Computed values

* CrICl [Pmmn]: r2SCAN+rVV10 maximum on-site magnetic moment 3.49 μB, spontaneous magnetization 0.00 T, E(lowest non-FM order) − E(FM) -19 meV per magnetic atom